Calculated properties

Bi2GeO5 in Cmc2_1 by r2SCAN meta-GGA => percentage lattice strain Δa/a at 1% volume dilatation 0.21, percentage b-axis strain at 1% volumetric strain 0.35, per cent change in c-axis length for a unit-cell volume change of 1 per cent 0.44
SrGa2SnO6 in R-3 by r2SCAN meta-GGA => phonon contribution to the Helmholtz free energy (T = 50 K) 65 meV/atom, phonon contribution to the Helmholtz free energy (T = 100 K) 64 meV/atom, phonon contribution to the Helmholtz free energy (T = 200 K) 55 meV/atom, phonon contribution to the Helmholtz free energy (T = 298 K) 38 meV/atom, phonon contribution to the Helmholtz free energy (T = 600 K) -48 meV/atom, phonon contribution to the Helmholtz free energy (T = 1000 K) -218 meV/atom
TiNb(PO4)3 in R3c by r2SCAN meta-GGA => highest electromechanical coupling k² in the thickness-shear mode 0.1 %, largest effective transverse piezoelectric coefficient of a clamped film 0.09 C/m2, (e31,f²/ε)_max 0.08 GPa
D019 Fe3Sn in P63/mmc by GGA-PBEsol => resistivity ρa at T = 300 K 30 μΩ cm, ρc(300 K) 13 μΩ cm
InSiSe3 in C2/m by r²SCAN and r²SCAN+rVV10 => εs 14.5
PbPdO2 in Imma by r2SCAN meta-GGA => Pd–O nearest-neighbor distance 2.04 angstrom, Pb–O nearest-neighbor distance 2.35 angstrom
half-Heusler TaPtGa, CB electrons by r²SCAN with spin–orbit coupling (remark: The undoped crystal's own electrons and holes change the coefficient by 10 μV/K or more up to 10¹⁸ per cm³ at 900 K, and the second set's often at heavier doping and lower temperature too. Those values hang on the gap, and on giving electrons and holes the same relaxation time. HSE06 gives these bands a gap of 1.49 eV) => Seebeck coefficient (1e+18 cm⁻³ doping, 300 K) -440 μV K⁻¹, Seebeck coefficient (1e+19 cm⁻³ doping, 300 K) -247 μV K⁻¹, Seebeck coefficient (1e+20 cm⁻³ doping, 300 K) -90 μV K⁻¹, Seebeck coefficient (1e+21 cm⁻³ doping, 300 K) -28 μV K⁻¹
LaIrGe3 in I4mm, CB electrons by HSE06 with spin–orbit coupling => Seebeck coefficient (1e+18 cm⁻³ doping, 300 K) 1 μV K⁻¹, Seebeck coefficient (1e+19 cm⁻³ doping, 300 K) 1 μV K⁻¹, Seebeck coefficient (1e+20 cm⁻³ doping, 300 K) 1 μV K⁻¹, Seebeck coefficient (1e+21 cm⁻³ doping, 300 K) 1 μV K⁻¹
Y3Co2Ge3 in Cmcm by r2SCAN meta-GGA => percentage lattice strain Δa/a at 1% volume dilatation 0.26, percentage b-axis strain at 1% volumetric strain 0.39, per cent change in c-axis length for a unit-cell volume change of 1 per cent 0.34
thortveitite-type Sc2Ge2O7 in C2/m, holes by r²SCAN with spin–orbit coupling (remark: The holes are so heavy that they may hop rather than move in bands, which the calculation assumes) => peak thermoelectric power factor per relaxation time at 300 K 15 ×10¹⁰ W/(m K² s), peak thermoelectric power factor per relaxation time at 600 K 17 ×10¹⁰ W/(m K² s), peak thermoelectric power factor per relaxation time at 900 K 20 ×10¹⁰ W/(m K² s)
AgZnF3 in R-3c by r2SCAN meta-GGA => Zn–F nearest-neighbor distance 2.02 angstrom, Ag–F nearest-neighbor distance 2.40 angstrom
MnAs2O4 in P42/mbc, at 600 K by r²SCAN+U => frequency at 50% cumulative lattice thermal conductivity for 100 nm grains 57 cm⁻¹, frequency at 90% cumulative lattice thermal conductivity for 100 nm grains 371 cm⁻¹
Ruddlesden–Popper Na2La2Ti3O10, CB electrons by HSE06 with spin–orbit coupling => Seebeck coefficient (1e+18 cm⁻³ doping, 600 K) -525 μV K⁻¹, Seebeck coefficient (1e+19 cm⁻³ doping, 600 K) -327 μV K⁻¹, Seebeck coefficient (1e+20 cm⁻³ doping, 600 K) -132 μV K⁻¹
β-BiB3O6 in P21/c, holes by HSE06 with spin–orbit coupling => peak thermoelectric power factor per relaxation time at 300 K 8.8 ×10¹⁰ W/(m K² s), peak thermoelectric power factor per relaxation time at 600 K 16 ×10¹⁰ W/(m K² s), peak thermoelectric power factor per relaxation time at 900 K 21 ×10¹⁰ W/(m K² s)
Au2O(SeO3)2 in Pba2 by r²SCAN+rVV10 => maximum phonon wavenumber 811 cm⁻¹, highest zone-center longitudinal optical phonon frequency 811 cm⁻¹, average phonon wavenumber 365 cm⁻¹, Debye temperature θD from the average phonon frequency 701 K, max. phononic bandgap width 102 cm⁻¹, zero-point vibrational energy 67.9 meV/atom
LiB6C in Amm2 by r2SCAN meta-GGA => largest linear electro-optic coefficient 0.29 pm/V, maximum electro-optic figure of merit n³r 4.48 pm/V, maximum n³r/ε with ε along the applied field 0.64 pm/V